r2SCAN+rVV10 run on single Co adatom on Sb-substituted Mo(110) (Sb in 1/4 of the top layer) (remark: this method missed its lab check on metal adatoms; functionals disagree on its spin; the added element's arrangement is assumed; one such structure, met by chance) finished: adsorption energy from the free atom, once it has entered or rearranged the surface = -5.222 eV
r2SCAN+rVV10 run on lone Zr ad-atom on Al(110) (remark: this method missed its lab check on metal adatoms; one such structure, met by chance) finished: adsorption energy from the free atom, once it has entered or rearranged the surface = -6.699 eV
r2SCAN+rVV10 run on single Ge adatom on clean GaN(10-10) (remark: not checked against measurements; a lower site may have been missed; one such structure, met by chance) finished: adsorption energy from the free atom, once it has entered or rearranged the surface = -3.519 eV
r2SCAN+rVV10 run on a single Ta adatom on Cu(110) under 3% of biaxial compression (remark: this method missed its lab check on metal adatoms; one such structure, met by chance) finished: adsorption energy from the free atom, once it has entered or rearranged the surface = -5.972 eV
r2SCAN+rVV10 run on a single Cu adatom at a B step (with a triangular microfacet) of Zn(0001) (remark: this method missed its lab check on metal adatoms; one such structure, met by chance) finished: adsorption energy from the free atom, once it has entered or rearranged the surface = -3.550 eV
DFT (PBEsol) run on single W adatom on Sb-substituted Ru(0001) (Sb in 1/4 of the top layer) (remark: the same calculation in r2SCAN+rVV10 missed its lab check on metal adatoms; the added element's arrangement is assumed; one such structure, met by chance) finished: adsorption energy from the free atom, once it has entered or rearranged the surface = -9.849 eV
r2SCAN+rVV10 run on single Pd atom adsorbed on the Cl-passivated Si(100)-2×1 surface with one Cl per dimer atom (remark: this method missed its lab check on metal adatoms; one such structure, met by chance) finished: adsorption energy from the free atom, once it has entered or rearranged the surface = -4.090 eV
r2SCAN+rVV10 run on Ni/Au(111) (single adatom, B step, triangular microfacet) (remark: this method missed its lab check on metal adatoms; probably depends on the cell's size; one such structure, met by chance) finished: adsorption energy from the free atom, once it has entered or rearranged the surface = -3.780 eV
DFT (PBEsol) run on single iridium adatom at an A-type step, with its square microfacet, on Pd(111) (remark: the same calculation in r2SCAN+rVV10 missed its lab check on metal adatoms; functionals disagree on its spin; one such structure, met by chance) finished: adsorption energy from the free atom, once it has entered or rearranged the surface = -7.207 eV